Computed values

- the aqueous oxidation of the Si-C bond of Si(OSiH3)(OH)2-CH3 (a cluster model of a low-k organosilicate) by H2SO5, 3 further explicit waters, etchant at 1 mol/L, its parts already together, multistep oxidation: ωB97M-V/SMD//B3LYP-D4 (remark: this method missed its lab check) G(reactant complex) − G(separated reactants) at 25 °C 12.0 kJ mol⁻¹, ΔG at 25 °C from the separated reactants to the first transition state (Si–O bond formation with hydrogen transfer) 76.7 kJ mol⁻¹, G(adduct intermediate) − G(separated reactants) at 25 °C 73.9 kJ mol⁻¹, G(product complex) − G(separated reactants) at 25 °C -330.0 kJ mol⁻¹
- Si-H bond oxidation of SiH3-H by H2O2/HF in water, one-step oxidation mechanism, with 3 additional explicit waters, etchant as a preformed complex at 1 M: ωB97M-V/SMD//B3LYP-D4 (remark: this method missed its lab check) G(reactant complex) − G(separated reactants) at 25 °C 24.7 kJ mol⁻¹, Gibbs energy of activation Δ‡G from separate reactants (T = 25 °C, making Si–O and H–O, breaking Si–H and O–O, transferring 4 H) 139.8 kJ mol⁻¹, G(product complex) − G(separated reactants) at 25 °C -402.7 kJ mol⁻¹
- the aqueous cleavage of the Si-Si bond of Si(OH)3-SiH2PH2 (a cluster model of phosphorus-doped silicon) by water, 3 further explicit waters, in pure water, associative path: r2SCAN-D4/SMD//B3LYP-D4 (remark: this method missed its lab check) G(reactant complex) − G(separated reactants) at 25 °C 7.5 kJ mol⁻¹, relative free energy ΔG of the adduct IM1 at 25 °C (separated reactants taken as zero) 54.1 kJ mol⁻¹, free energy of the second transition state (Si–Si bond breaking with hydrogen transfer) with respect to the isolated reactants at 25 °C 87.4 kJ mol⁻¹, Gibbs free energy change at 25 °C from the separated reactants to the second intermediate, with the bond broken and a new group bonded to the central atom 58.5 kJ mol⁻¹, G(product complex) − G(separated reactants) at 25 °C -92.8 kJ mol⁻¹
- Si-N bond breaking by H2O (H2SO4-assisted, aqueous, Si3N4 cluster model Si(NH2)2F-NHSiH3), associative reaction path, 1 M etchant as a preformed complex, 3 added explicit waters: r2SCAN-D4/SMD//B3LYP-D4 (remark: this method missed its lab check) G(reactant complex) − G(separated reactants) at 25 °C -8.5 kJ mol⁻¹, free energy of the Si–O bond-forming transition state TS1 relative to the isolated reactants at 25 °C -3.0 kJ mol⁻¹
- H3PO4-mediated cleavage of the Si–N bond in the Si-rich SiN_x cluster Si(SiH3)3–NHSiH3 in aqueous solution, explicit solvation by 3 extra waters, 1 molar etchant, direct channel, not via an adduct: ωB97M-V/C-PCM//B3LYP-D4 (remark: this method missed its lab check) G(reactant complex) − G(separated reactants) at 25 °C 34.2 kJ mol⁻¹, G(product complex) − G(separated reactants) at 25 °C -20.9 kJ mol⁻¹
- aq. Br2 oxidation of Zn(OH)(H2O)2-SH (Zn-S bond, ZnS cluster model), stepwise oxidative pathway, 1 M etchant, 3 added explicit waters: PBE0-D3(BJ)/SMD//B3LYP-D4 (remark: this method missed its lab check; includes the metal's uptake of water; the metal may hold too few waters) G(reactant complex) − G(separated reactants) at 25 °C -2.2 kJ mol⁻¹, free energy of the S–Br bond-forming transition state TS1 relative to the isolated reactants at 25 °C 4.4 kJ mol⁻¹, free energy of the first intermediate with respect to the isolated reactants, bond intact and no new non-aqua group on the metal, 25 °C -57.4 kJ mol⁻¹, Gibbs energy of the second intermediate relative to the separated reactants, with the bond intact and no new group other than water on the metal after the oxidant has split, 25 °C -150.4 kJ mol⁻¹, Gibbs energy of the third intermediate relative to the separated reactants (with the bond whole and a new group other than water on the metal after the oxidant has split, 25 °C) -171.6 kJ/mol, ΔG‡ of TS4 (Zn–S bond scission) measured from the separated reactants at 25 °C -120.8 kJ mol⁻¹
- oxidation of the Si–H bond in the silicon cluster model Si(SiH3)3–H by aqueous H2O2, stepwise oxidative pathway, 1 M etchant, 4 added explicit waters: LC-ωPBE-D3(BJ)/SMD//B3LYP-D4 (remark: this method missed its lab check) G(reactant complex) − G(separated reactants) at 25 °C 28.6 kJ mol⁻¹, ΔG at 25 °C from the separated reactants to the first transition state (Si–O bond formation with hydrogen transfer) 118.5 kJ mol⁻¹, G(adduct intermediate) − G(separated reactants) at 25 °C 112.2 kJ mol⁻¹, Gibbs free energy of TS2 (H–O bond formation, Si–H and O–O bond cleavage) relative to the separated reactants at 25 °C 165.7 kJ mol⁻¹, G(product complex) − G(separated reactants) at 25 °C -379.0 kJ mol⁻¹
- Al–N bond cleavage in Al(NH2)2(NH3)-NHAl(NH2)2(NH3) (a cluster model of AlN) by HF in aqueous solution, extra explicit waters: 3, etchant: 1 M, path: new group binds to the metal first: ωB97M-V/C-PCM//B3LYP-D4 (remark: this method missed its lab check; includes the metal's uptake of water; the metal may hold too few waters; forms with a further bridge, which can be much lower, were left out) G(reactant complex) − G(separated reactants) at 25 °C -239.3 kJ mol⁻¹, free energy of the Al–F bond-forming transition state TS1 relative to the isolated reactants at 25 °C -186.8 kJ mol⁻¹, relative free energy of the pre-cleavage intermediate carrying a new non-aqua ligand on the metal (25 °C, sum of isolated reactants set to zero) -239.9 kJ mol⁻¹, Gibbs free energy change ΔG on going from the separated reactants to the second TS (Al–N scission) at 25 °C -195.7 kJ mol⁻¹, G(product complex) − G(separated reactants) at 25 °C -259.3 kJ mol⁻¹
- Si–Si oxidation by ClO⁻(aq) in silicon modeled as the SiH(SiH3)(OH)-SiH3 cluster, one-step oxidation pathway at c_etchant = 1 M, model with 3 additional explicit H₂O: ωB97M-V/SMD//B3LYP-D4 (remark: this method missed its lab check) G(reactant complex) − G(separated reactants) at 25 °C 14.6 kJ mol⁻¹, Gibbs energy of the transition state relative to the separated reactants (2 Si-O bonds form, Si-Si breaks and O-Cl breaks, 25 °C) 37.2 kJ/mol, G(product complex) − G(separated reactants) at 25 °C -490.2 kJ mol⁻¹
- Si–Si oxidation by ClO⁻(aq) in silicon modeled as the SiHF2-SiH3 cluster, stepwise oxidative pathway, 1 M etchant, 3 added explicit waters: PBE0-D3(BJ)/SMD//B3LYP-D4 (remark: this method missed its lab check) G(reactant complex) − G(separated reactants) at 25 °C 30.0 kJ mol⁻¹, relative free energy ΔG of the adduct IM1 at 25 °C (separated reactants taken as zero) 16.7 kJ mol⁻¹, ΔG(IM2) relative to isolated reactants (adduct, T = 25 °C) -13.8 kJ mol⁻¹, Gibbs energy of the third transition state relative to the separated reactants (Si-O forms, Si-Si breaks and O-Cl breaks, 25 °C) -0.9 kJ/mol, G(product complex) − G(separated reactants) at 25 °C -482.9 kJ mol⁻¹
- Sc(OH)F(H2O)–OSc(OH)2(H2O) + H2O (aqueous Sc–O cleavage, Sc2O3 cluster model), microsolvated by 3 additional waters, hydrolysis in pure water: LC-ωPBE-D3(BJ)/SMD//B3LYP-D4 (remark: this method missed its lab check; includes the metal's uptake of water; the metal may hold too few waters; forms with a further bridge, which can be much lower, were left out) G(reactant complex) − G(separated reactants) at 25 °C -71.8 kJ mol⁻¹, relative Gibbs free energy of the Sc–O cleavage TS at 25 °C (separated reactants = 0) -33.0 kJ mol⁻¹, G(product complex) − G(separated reactants) at 25 °C -46.8 kJ mol⁻¹
- GeH2(SiH3)–SiH3 + H2O (aqueous Ge–Si cleavage, SiGe cluster model), direct pathway with no adduct intermediate, in pure water, 2 extra water molecules treated explicitly: r2SCAN-D4/SMD//B3LYP-D4 (remark: this method missed its lab check) G(reactant complex) − G(separated reactants) at 25 °C 23.8 kJ mol⁻¹, ΔG‡ relative to separated reactants (Ge-O forming, Ge-Si breaking, H transfer, 25 °C) 201.7 kJ mol⁻¹, G(product complex) − G(separated reactants) at 25 °C 36.9 kJ mol⁻¹
- aqueous cleavage of the Si-Si bond of Si(OH)-Si at a corner of a ten-atom cage cut from silicon and capped with H, as on a (111) face (a cluster model of silicon) by HF with H3O⁺, associative reaction path, 1 M etchant as a preformed complex, 3 added explicit waters: PBE0-D3(BJ)/SMD//B3LYP-D4 (remark: this method missed its lab check) G(reactant complex) − G(separated reactants) at 25 °C 14.9 kJ mol⁻¹, ΔG at 25 °C from the separated reactants to the first transition state (Si–F bond formation with hydrogen transfer) 89.6 kJ mol⁻¹, G(adduct intermediate) − G(separated reactants) at 25 °C 80.3 kJ mol⁻¹, G_rel of TS2 (Si–Si scission + 3 H transfers, 25 °C, zero at isolated reactants) 115.8 kJ mol⁻¹, G(product complex) − G(separated reactants) at 25 °C -45.7 kJ mol⁻¹
- the aqueous cleavage of the Ta-N bond of TaO(OH)2-NHTaO(OH)2 (a cluster model of the oxidised surface of a nitride of Ta) by H3PO4, 3 further explicit waters, etchant at 1 mol/L, a path on which the metal first binds the new group: ωB97M-V/SMD//B3LYP-D4 (remark: this method missed its lab check; includes the metal's uptake of water; the metal may hold too few waters; forms with a further bridge, which can be much lower, were left out) G(reactant complex) − G(separated reactants) at 25 °C -106.0 kJ mol⁻¹, free energy of the Ta–O bond-forming transition state TS1 relative to the isolated reactants at 25 °C -98.9 kJ mol⁻¹, G_rel of the 1st intermediate (intact bond, new metal-bound group other than H2O, T = 25 °C, referenced to separated reactants) -149.0 kJ mol⁻¹, free energy of the second transition state (formation of the Ta–O bond) relative to the isolated reactants at 25 °C -122.3 kJ mol⁻¹, ΔG of the second intermediate vs. separated reactants (bond intact, new ligand other than H2O on the metal, 25 °C) -155.2 kJ mol⁻¹, G(product complex) − G(separated reactants) at 25 °C -184.0 kJ mol⁻¹
- aqueous cleavage of the Si-N bond of Si(OPO(OH)2)(OH)2-NHSiH3 (a cluster model of nitride in phosphoric acid) by F⁻ with NH4⁺, associative reaction path, 1 M etchant as a preformed complex, 3 added explicit waters: LC-ωPBE-D3(BJ)/SMD//B3LYP-D4 (remark: this method missed its lab check) G(reactant complex) − G(separated reactants) at 25 °C -28.0 kJ mol⁻¹, free energy of the Si–F bond-forming transition state TS1 relative to the isolated reactants at 25 °C 10.5 kJ mol⁻¹, G(adduct intermediate) − G(separated reactants) at 25 °C -46.3 kJ mol⁻¹, Gibbs free energy change ΔG on going from the separated reactants to the second TS (Si–N scission) at 25 °C -33.8 kJ mol⁻¹, G(product complex) − G(separated reactants) at 25 °C -53.2 kJ mol⁻¹
- the aqueous cleavage of the Si-N bond of Si(OH)3-NHSiH3 (a cluster model of silicon nitride) by HF2⁻, 1 further explicit water, etchant at 1 mol/L, associative path: ωB97M-V/SMD//B3LYP-D4 (remark: this method missed its lab check; with so few waters the separated reactants lie too high, so the etchant seems too reactive) G(reactant complex) − G(separated reactants) at 25 °C 6.3 kJ mol⁻¹, free energy of the Si–F bond-forming transition state TS1 relative to the isolated reactants at 25 °C 34.8 kJ mol⁻¹, relative free energy ΔG of the adduct IM1 at 25 °C (separated reactants taken as zero) 19.7 kJ mol⁻¹, ΔG(separated reactants → TS2) at 25 °C with 2 H transfers in TS2 62.0 kJ mol⁻¹, ΔG(IM2) relative to isolated reactants (adduct, T = 25 °C) 7.3 kJ mol⁻¹, G_rel of the 3rd TS (Si-N bond-breaking step, T = 25 °C, zero at isolated reactants) 11.7 kJ mol⁻¹
- aqueous-phase reaction of HF2⁻ with the hydrogen-terminated Si9 cluster of Si(100) that cleaves the SiH-Si bond under the surface dimer, 3 additional explicit water molecules, 1 M etchant, associative mechanism: ωB97M-V/C-PCM//B3LYP-D4 (remark: this method missed its lab check) G(reactant complex) − G(separated reactants) at 25 °C 36.0 kJ mol⁻¹, free energy of TS1 with respect to the isolated reactants at 25 °C (Si–F formation with 2 H transfers) 72.5 kJ mol⁻¹, G(adduct intermediate) − G(separated reactants) at 25 °C 60.7 kJ mol⁻¹, free energy of the second transition state (Si–Si bond breaking with hydrogen transfer) with respect to the isolated reactants at 25 °C 108.3 kJ mol⁻¹, G(product complex) − G(separated reactants) at 25 °C -52.9 kJ mol⁻¹
- HCl-induced Zr–O bond scission in Zr(OSiH3)2(OH)-OSiH3 (a cluster representing zirconium silicate) in water, route starting with metal binding of the new group, in 1 M pre-associated etchant with 3 extra explicit solvent waters: r2SCAN-D4/SMD//B3LYP-D4 (remark: this method missed its lab check; includes the metal's uptake of water; the metal may hold too few waters; forms with a further bridge, which can be much lower, were left out) G(reactant complex) − G(separated reactants) at 25 °C -63.8 kJ mol⁻¹, free energy of the Zr–Cl bond-forming transition state TS1 relative to the isolated reactants at 25 °C -20.4 kJ mol⁻¹, G_rel of the 1st intermediate (intact bond, new metal-bound group other than H2O, T = 25 °C, referenced to separated reactants) -59.5 kJ mol⁻¹, ΔG(separated reactants → TS2) at 25 °C with 3 H transfers in TS2 -21.9 kJ mol⁻¹, ΔG of the second intermediate vs. separated reactants (bond intact, new ligand other than H2O on the metal, 25 °C) -29.4 kJ mol⁻¹, G_rel of the 3rd TS (Zr-O bond-breaking step, T = 25 °C, zero at isolated reactants) -1.5 kJ mol⁻¹
- Sn–O bond cleavage in SnF3-OSn(OH)3 (a cluster model of SnO2) by HCl in aqueous solution, route starting with metal binding of the new group, in 1 M pre-associated etchant with 3 extra explicit solvent waters: r2SCAN-D4/SMD//B3LYP-D4 (remark: this method missed its lab check; includes the metal's uptake of water; the metal may hold too few waters; forms with a further bridge, which can be much lower, were left out) G(reactant complex) − G(separated reactants) at 25 °C -146.7 kJ mol⁻¹, free energy of the Sn–Cl bond-forming transition state TS1 relative to the isolated reactants at 25 °C -111.5 kJ mol⁻¹, relative free energy of the pre-cleavage intermediate carrying a new non-aqua ligand on the metal (25 °C, sum of isolated reactants set to zero) -206.2 kJ mol⁻¹, Gibbs free energy change ΔG on going from the separated reactants to the second TS (Sn–O scission) at 25 °C -138.3 kJ mol⁻¹, G(product complex) − G(separated reactants) at 25 °C -169.2 kJ mol⁻¹
- aqueous cleavage of the Sn-O bond of Sn(OH)3-OSn(OH)2CH3 (a cluster model of a tin-oxo resist) by H2O2 (keeping its O-O bond), extra explicit waters: 3, etchant: 1 M, path: new group binds to the metal first: r2SCAN-D4/SMD//B3LYP-D4 (remark: this method missed its lab check; includes the metal's uptake of water; the metal may hold too few waters; forms with a further bridge, which can be much lower, were left out) G(reactant complex) − G(separated reactants) at 25 °C -67.4 kJ mol⁻¹, free energy of the Sn–O bond-forming transition state TS1 relative to the isolated reactants at 25 °C -35.4 kJ mol⁻¹, G_rel of the 1st intermediate (intact bond, new metal-bound group other than H2O, T = 25 °C, referenced to separated reactants) -61.3 kJ mol⁻¹, ΔG of the second intermediate vs. separated reactants (bond intact, new ligand other than H2O on the metal, 25 °C) -63.2 kJ mol⁻¹, G_rel of the 3rd TS (Sn-O bond-breaking step, T = 25 °C, zero at isolated reactants) -23.7 kJ mol⁻¹, G(product complex) − G(separated reactants) at 25 °C -48.8 kJ mol⁻¹
- aqueous cleavage of the Si-O bond of Si(OSiH3)2(O⁻)-OSiH3 (a cluster model of SiO2 in an alkali) by HF with H3O⁺, associative reaction path, 1 M etchant as a preformed complex, 3 added explicit waters: ωB97M-V/C-PCM//B3LYP-D4 (remark: this method missed its lab check) G(reactant complex) − G(separated reactants) at 25 °C -102.5 kJ mol⁻¹, ΔG at 25 °C from the separated reactants to the first transition state (Si–F bond formation with hydrogen transfer) -58.4 kJ mol⁻¹, relative free energy ΔG of the adduct IM1 at 25 °C (separated reactants taken as zero) -76.7 kJ mol⁻¹, ΔG(IM2) relative to isolated reactants (adduct, T = 25 °C) -78.2 kJ mol⁻¹, G(product complex) − G(separated reactants) at 25 °C -102.2 kJ mol⁻¹
- reaction of H3O⁺(aq) with the InP model cluster In(OH)2(H2O)-PH2 that hydrolyzes the In–P bond, no extra explicit H2O, [etchant] = 1 M, hydrolytic pathway: ωB97M-V/SMD//B3LYP-D4 (remark: this method missed its lab check; includes the metal's uptake of water; the metal may hold too few waters; with so few waters the separated reactants lie too high, so the etchant seems too reactive) G(reactant complex) − G(separated reactants) at 25 °C -95.3 kJ mol⁻¹, Gibbs free energy of TS1 relative to the separated reactants (2 H transfers) at 25 °C 21.7 kJ mol⁻¹, free energy of the intermediate with respect to the isolated reactants at 25 °C (bond unbroken, no new group on the metal center except water) -52.7 kJ mol⁻¹, G(product complex) − G(separated reactants) at 25 °C -24.2 kJ mol⁻¹
- aqueous cleavage of the Si-O bond of Si(OH)2-O in the ring Si(OH)2O(SiH2O) (a cluster model of strained SiO2) by two HF, associative reaction path, 1 M etchant as a preformed complex, 3 added explicit waters: ωB97M-V/SMD//B3LYP-D4 (remark: this method missed its lab check) G(reactant complex) − G(separated reactants) at 25 °C 23.3 kJ mol⁻¹, free energy of TS1 with respect to the isolated reactants at 25 °C (Si–F formation with 4 H transfers) 32.6 kJ mol⁻¹, G(adduct intermediate) − G(separated reactants) at 25 °C -9.7 kJ mol⁻¹, G(product complex) − G(separated reactants) at 25 °C -95.3 kJ mol⁻¹
- aqueous cleavage of the Si-Si bond of SiH2-SiH2 in the ring SiH2(SiH2)4 (a cluster model of amorphous silicon) by water, direct pathway with no adduct intermediate, in pure water, 3 extra water molecules treated explicitly: DLPNO-CCSD(T)/CBS//B3LYP-D4 plus ωB97M-V/SMD solvation (remark: this method missed its lab check) G(reactant complex) − G(separated reactants) at 25 °C 25.6 kJ mol⁻¹, G(TS1) − G(separated reactants), Si-O forms, Si-Si breaks, 2 H transfers, 25 °C 136.1 kJ mol⁻¹, intermediate free energy referenced to the free reactants (bond broken, entering group bonded to the centre, 25 °C) 114.7 kJ mol⁻¹, ΔG(separated reactants → TS2) at 25 °C with 2 H transfers in TS2 116.7 kJ mol⁻¹, G(product complex) − G(separated reactants) at 25 °C -44.3 kJ mol⁻¹
- wet-etch step in which aqueous OH⁻ and N(CH3)4⁺ together break the Si-Ge bond of the SiGe model SiH(GeH3)2-GeH3, associative reaction path, 1 M etchant as a preformed complex, 3 added explicit waters: ωB97M-V/SMD//B3LYP-D4 (remark: this method missed its lab check) G(reactant complex) − G(separated reactants) at 25 °C 26.1 kJ mol⁻¹, free energy of the Si–O bond-forming transition state TS1 relative to the isolated reactants at 25 °C 47.1 kJ mol⁻¹, relative free energy ΔG of the adduct IM1 at 25 °C (separated reactants taken as zero) 19.3 kJ mol⁻¹, Gibbs free energy change at 25 °C from the separated reactants to the second intermediate, with the bond broken and a new group bonded to the central atom 10.6 kJ mol⁻¹, TS3 free energy referenced to the free reactants (H transfer, 25 °C) 23.9 kJ mol⁻¹, G(product complex) − G(separated reactants) at 25 °C -50.5 kJ mol⁻¹
- the aqueous cleavage of the Si-N bond of Si(NHSiH3)(OH)2-NHSiH3 (a cluster model of silicon nitride) by H3PO4 with H3O⁺, 3 further explicit waters, etchant at 1 mol/L, its parts already together, associative path: r2SCAN-D4/SMD//B3LYP-D4 (remark: this method missed its lab check) G(reactant complex) − G(separated reactants) at 25 °C 20.3 kJ mol⁻¹, free energy of the Si–O bond-forming transition state TS1 relative to the isolated reactants at 25 °C 28.8 kJ mol⁻¹, relative free energy ΔG of the adduct IM1 at 25 °C (separated reactants taken as zero) -2.5 kJ mol⁻¹, ΔG(IM2) relative to isolated reactants (adduct, T = 25 °C) 1.9 kJ mol⁻¹, Gibbs free energy change ΔG on going from the separated reactants to the second TS (Si–N scission) at 25 °C 10.5 kJ mol⁻¹, G(product complex) − G(separated reactants) at 25 °C -46.4 kJ mol⁻¹
- aqueous cleavage of the Si-H bond of Si-H at a corner of a ten-atom cage cut from silicon and capped with H, as on a (111) face (a cluster model of silicon) by water (helped by NH3), 3 additional explicit water molecules, 1 M etchant, associative mechanism: ωB97M-V/SMD//B3LYP-D4 (remark: this method missed its lab check) G(reactant complex) − G(separated reactants) at 25 °C 29.0 kJ mol⁻¹, ΔG at 25 °C from the separated reactants to the first transition state (Si–O bond formation with hydrogen transfer) 86.0 kJ mol⁻¹, relative free energy ΔG of the adduct IM1 at 25 °C (separated reactants taken as zero) 66.1 kJ mol⁻¹, Gibbs free energy change ΔG on going from the separated reactants to the second TS (Si–H scission) at 25 °C 115.9 kJ mol⁻¹, Gibbs free energy change at 25 °C from the separated reactants to the second intermediate, with the bond broken and a new group bonded to the central atom 98.5 kJ mol⁻¹, G(product complex) − G(separated reactants) at 25 °C -17.3 kJ mol⁻¹
- water-induced Si-C bond scission in the Si(OH)3-CH2SiH3 cluster model of SiC or SiCO in aqueous solution, 6 additional explicit water molecules, pure water, associative mechanism: LC-ωPBE-D3(BJ)/SMD//B3LYP-D4 (remark: this method missed its lab check) G(reactant complex) − G(separated reactants) at 25 °C 9.5 kJ mol⁻¹, G(adduct intermediate) − G(separated reactants) at 25 °C 65.6 kJ mol⁻¹, Gibbs energy at 25 °C of the second activated complex (Si–C bond scission and 2 hydrogen transfers) taking the separated reactants as zero 185.3 kJ mol⁻¹, G(product complex) − G(separated reactants) at 25 °C -68.3 kJ mol⁻¹
- wet-chemical oxidation of the Si-H bond in SiH2(OH)-H with an aqueous H2O2 solution, stepwise oxidative pathway, 1 M etchant, 3 added explicit waters: ωB97M-V/C-PCM//B3LYP-D4 (remark: this method missed its lab check) G(reactant complex) − G(separated reactants) at 25 °C 22.7 kJ mol⁻¹, G(adduct intermediate) − G(separated reactants) at 25 °C 82.3 kJ mol⁻¹, ΔG(TS2) vs. separated reactants (O–H formation, Si–H and O–O scission, H transfer, 25 °C) 113.2 kJ mol⁻¹, G(product complex) − G(separated reactants) at 25 °C -429.8 kJ mol⁻¹
- reaction of H3O⁺(aq) with the SiGe model cluster SiH(GeH3)(OH)-GeH3 that hydrolyzes the Si–Ge bond, explicit solvation by 3 extra waters, 1 molar etchant, direct channel, not via an adduct: ωB97M-V/SMD//B3LYP-D4 (remark: this method missed its lab check; probably too high, as the hydronium must stay beside the bond) G(reactant complex) − G(separated reactants) at 25 °C 28.8 kJ mol⁻¹, ΔG_TS1 vs. isolated reactants (Si-O forms, Si-Ge breaks, H transfer, 25 °C) 133.9 kJ mol⁻¹, intermediate free energy referenced to the free reactants (bond broken, entering group bonded to the centre, 25 °C) 119.0 kJ mol⁻¹, G(product complex) − G(separated reactants) at 25 °C -38.6 kJ mol⁻¹
- aqueous cleavage of the Ge-Ge bond of GeH3-GeH3 (a cluster model of germanium) by water (helped by NH3), explicit solvation by 3 extra waters, 1 molar etchant, direct channel, not via an adduct: ωB97M-V/C-PCM//B3LYP-D4 (remark: this method missed its lab check) G(reactant complex) − G(separated reactants) at 25 °C 38.7 kJ mol⁻¹, ΔG‡ relative to separated reactants at 25 °C (TS1: Ge–O forming, Ge–Ge breaking, H transfer) 126.5 kJ mol⁻¹, intermediate free energy referenced to the free reactants (bond broken, entering group bonded to the centre, 25 °C) 116.9 kJ mol⁻¹, free energy of the hydrogen-transfer transition state TS2 with respect to the isolated reactants at 25 °C 138.9 kJ mol⁻¹, G(product complex) − G(separated reactants) at 25 °C 46.9 kJ mol⁻¹
- aqueous hydrolytic cleavage of the Si-O bond of SiF3-OSiH3 (SiO2 cluster model) with acetic acid assistance, 3 additional explicit water molecules, 1 M etchant, associative mechanism: LC-ωPBE-D3(BJ)/SMD//B3LYP-D4 (remark: this method missed its lab check) G(reactant complex) − G(separated reactants) at 25 °C 27.5 kJ mol⁻¹, relative free energy ΔG of the adduct IM1 at 25 °C (separated reactants taken as zero) 11.1 kJ mol⁻¹, free energy of the second transition state (formation of the Si–O bond) relative to the isolated reactants at 25 °C 27.8 kJ mol⁻¹, ΔG(IM2) relative to isolated reactants (adduct, T = 25 °C) 2.2 kJ mol⁻¹, TS3 Gibbs energy vs. free reactants (2 H transfers, 25 °C) 15.9 kJ mol⁻¹, Gibbs free energy change for forming the third intermediate (adduct) from the isolated reactants at 25 °C 15.3 kJ mol⁻¹